First-principles data

| Formula | System | Method | Remark | Electromechanical coupling kt² [%] |
|---|---|---|---|---|
| wurtzite AlN with B on 4.17% of the cation sites | (0001) film at +1% biaxial strain, one quasi-random Al46B2N48 cell | GGA-PBEsol | the same calculation in r2SCAN+rVV10 missed its lab check | 9.4 |
| wurtzite Ga0.75Sc0.25N with Lu on 2.08% of the cation sites | stress-free, one quasi-random Ga35Sc12LuN48 cell | r²SCAN+rVV10 | not checked against measurements | 7.8 |
| wurtzite AlN | (0001) film at +3% biaxial strain | GGA-PBEsol | the same calculation in r2SCAN+rVV10 missed its lab check | 17.1 |
| wurtzite AlN with Ga on 4.17% of the cation sites and La on 4.17% of the cation sites | stress-free, one quasi-random Al44Ga2La2N48 cell | HSE | the same calculation in r2SCAN+rVV10 missed its lab check | 6.5 |